Crystal  Symmetry  System  Theory  Remark  Ionization potential (IP) [eV]  observed
ordered Sc$_{2}$Se$_{1.5}$Te$_{1.5}$  -  neutral Te-on-Se antisite (Te$_\text{Se}$) (6-fold site) in a sheet, 20 atoms/cell  HSE06  -  5.89  -
LiBeAs  -  (100) film, about 9 Å thick (on the ordered crystal's own axes)  HSE06@PBE  -  4.56  -
quartz (silicon(IV) oxide)  #154  (0001)-oriented surface, 5.5 Å slab  HSE06@PBE  -  9.70  SiO2 (amorphous): ionisation energy 9.4 eV
HgZnSSe (11$\bar{2}$0)  #156  8.1 Å slab  RPBE  -  5.74  -
corundum-type gallia (10$\bar{1}$1)  -  6.3 Å slab  PBE  -  7.60  -
GeBi2S2Te2  R3m  sheet, 1 layer  LDA  doubtful  5.55  -
CdCoCl$_{4}$  #12  2D sheet, 2 monolayers  rev-vdW-DF2  -  6.64  -
MoSeTe  #156  2D sheet, 3 monolayers  LDA  doubtful  5.17  -
ordered Sn$_{0.5}$Ge$_{0.5}$N (010)  #46  3.9 Å slab  PBE0@PBE  -  5.84  -
w-BN  P63mc  (10-10) surface, 4.4 Å film  revTPSS  -  5.76  -
rock-salt magnesium monoxide (110)  -  18.0 Å slab  HSEsol  -  5.83  MgO (Fm-3m): ionisation energy 6.7 eV (MIES)
KO$_{3}$Br (11$\bar{2}$0)  #160  11.8 Å slab  HSEsol  -  7.62  -
InCl  Cmcm  (001) surface, 11.3 Å film  r2SCAN  -  5.21  -
ordered Cd$_{0.5}$Hg$_{0.5}$Te (11$\bar{2}$0)  #156  9.2 Å slab  AM05  -  5.15  -
Ca2SbBr  P-6m2  (11-20) surface, 5.3 Å film  PBE+D3(BJ)  -  4.22  -
SiCO$_{4}$ (110)  #20  13.3 Å slab  PBEsol  -  8.62  -
scheelite-type PbWO4  I41/a  (001) surface, 11.9 Å film  PBEsol  -  7.09  -
SnGeBi$_{4}$Te$_{8}$  #8  2D sheet, 1 layer thick  LDA  doubtful  5.31  -
BiSbSe$_{3}$  #8  2D sheet, 2 monolayers  optB88-vdW  doubtful  5.78  -
β-trisilicon tetranitride (0001)  -  4.4 Å slab  HSE06@PBE  -  6.74  -
B1 aluminium nitride (001)  -  6.1 Å slab  PBEsol  -  4.94  AlN (P63mc): ionisation energy 9.5 eV (air-exposed epitaxial film, unchanged after sputter and anneal, synchrotron ARUPS)
wurtzite GaAs  P63mc  (11-20) surface, 12.0 Å film  PBEsol  -  5.05  GaAs (phase not stated): ionisation energy 5.47 eV (photothreshold)
ordered Mg$_{0.5}$Zn$_{0.5}$Se (11$\bar{2}$0)  #160  4.0 Å slab  r2SCAN  -  6.33  -
LiSbSe$_{2}$ (010)  #11  17.2 Å slab  revPBE+D3(BJ)  -  4.73  -